First-principles data

ZnTe, Si-for-Zn substitution, each chemical potential set to the energy per atom of the pure element; HSE06 (remark: not checked against measurements); formation energy with Fermi level in mid gap: 2.92 eV; most stable charge with Fermi level in mid gap: 0.00 e; formation energy with Fermi level at valence band top (charge +2): 0.87 eV; formation energy with Fermi level at valence band top (charge +1): 1.87 eV; formation energy with Fermi level at valence band top (charge 0): 2.92 eV; formation energy with Fermi level at valence band top (charge -2): 7.50 eV
alpha-SnO (P4/nmm), P at an interstitial site, each chemical potential set to the energy per atom of the pure element; r2SCAN+rVV10 with HSE06 band edges (remark: an unsure finite-size correction; a lower state may be missing; not checked against measurements); formation energy with Fermi level in mid gap: 2.35 eV; most stable charge with Fermi level in mid gap: -1 e
CuAu-I AlGaAs$_{2}$, Y-for-Al substitution, ordered alloy, elemental reference states for all atomic chemical potentials; rev-vdW-DF2 with HSE06 band edges (remark: not checked against measurements); formation energy with Fermi level in mid gap: 0.20 eV; most stable charge with Fermi level in mid gap: 0.00 e
monoclinic Al$_{3}$YN$_{4}$ (Cm), Ta-for-Y substitution, ordered alloy, elemental reference states for all atomic chemical potentials; HSE06 (remark: a hybrid suits this metal reservoir poorly; not checked against measurements); formation energy with Fermi level in mid gap: -0.51 eV; most stable charge with Fermi level in mid gap: 2 e; formation energy with Fermi level at valence band top (charge +2): -4.25 eV; formation energy with Fermi level at valence band top (charge +1): -1.35 eV; formation energy with Fermi level at valence band top (charge 0): 1.80 eV
InSb, Mo at an interstitial site, each chemical potential set to the energy per atom of the pure element; rev-vdW-DF2 with HSE06 band edges (remark: an unsure finite-size correction; a lower state may be missing; not checked against measurements); formation energy with Fermi level in mid gap: 3.64 eV; most stable charge with Fermi level in mid gap: 2 e
cuprite Cu$_{2}$O, K-for-Cu substitution, each chemical potential set to the energy per atom of the pure element; r2SCAN with HSE06 band edges (remark: not converged with the cell's size; not checked against measurements); formation energy with Fermi level in mid gap: -0.81 eV; most stable charge with Fermi level in mid gap: 0.00 e
cubic diamond (C), substitutional Ti atom, each chemical potential set to the energy per atom of the pure element; rev-vdW-DF2 with HSE06 band edges (remark: not converged with the cell's size; not checked against measurements); formation energy with Fermi level in mid gap: 8.97 eV; most stable charge with Fermi level in mid gap: 0.00 e
cubic perovskite TiSrO$_{3}$, Si-for-O substitution, each chemical potential set to the energy per atom of the pure element; rev-vdW-DF2 with HSE06 band edges (remark: the perfect host is probably unstable at 0 K; an unsure finite-size correction; not checked against measurements); formation energy with Fermi level in mid gap: 1.29 eV; most stable charge with Fermi level in mid gap: 6 e
B-Ta$_{2}$O$_{5}$, W-for-Ta substitution, each chemical potential set to the energy per atom of the pure element; rev-vdW-DF2 with HSE06 band edges (remark: not checked against measurements); formation energy with Fermi level in mid gap: 1.99 eV; most stable charge with Fermi level in mid gap: 1 e
cubic BP, Mo at an interstitial site, each chemical potential set to the energy per atom of the pure element; HSE06 (remark: a lower state may be missing; a hybrid suits this metal reservoir poorly; not checked against measurements); formation energy with Fermi level in mid gap: 5.98 eV; most stable charge with Fermi level in mid gap: 0.00 e; formation energy with Fermi level at valence band top (charge +2): 5.19 eV; formation energy with Fermi level at valence band top (charge +1): 5.28 eV; formation energy with Fermi level at valence band top (charge 0): 5.98 eV
monoclinic HfO$_{2}$, K-for-Hf substitution, each chemical potential set to the energy per atom of the pure element; rev-vdW-DF2 with HSE06 band edges (remark: not checked against measurements); formation energy with Fermi level in mid gap: 8.46 eV; most stable charge with Fermi level in mid gap: -3 e
tetragonal SnZn$_{2}$O$_{4}$ (P4$_{1}$22), Er-for-Zn substitution, 4c site, 4 oxygen neighbours, average distance 1.99 Å, chemical potentials fixed at the pure-element values; HSE06 (remark: the guest's 4f shell is frozen; not checked against measurements); formation energy with Fermi level in mid gap: -5.28 eV; most stable charge with Fermi level in mid gap: 1 e; formation energy with Fermi level at valence band top (charge +1): -6.95 eV
h-BN (P6$_{3}$/mmc), Ar at an interstitial site, each chemical potential set to the energy per atom of the pure element; HSE06 (remark: a lower state may be missing; not checked against measurements); formation energy with Fermi level in mid gap: 4.51 eV; most stable charge with Fermi level in mid gap: 0.00 e; formation energy with Fermi level at valence band top (charge 0): 4.51 eV
cubic BAs (F-43m), Cr on B's site, with the pure elements as reservoirs; r2SCAN with HSE06 band edges (remark: not checked against measurements); formation energy with Fermi level in mid gap: 2.96 eV; most stable charge with Fermi level in mid gap: 0.00 e
monoclinic WO$_{3}$ (P2$_{1}$/c), Mg at an interstitial site, each chemical potential set to the energy per atom of the pure element; rev-vdW-DF2 with HSE06 band edges (remark: a lower state may be missing; not checked against measurements); formation energy with Fermi level in mid gap: -5.82 eV; most stable charge with Fermi level in mid gap: 2 e
zinc-blende ZnSe (F-43m), As on Se's site, with the pure elements as reservoirs; rev-vdW-DF2 with HSE06 band edges (remark: not checked against measurements); formation energy with Fermi level in mid gap: 1.64 eV; most stable charge with Fermi level in mid gap: -1 e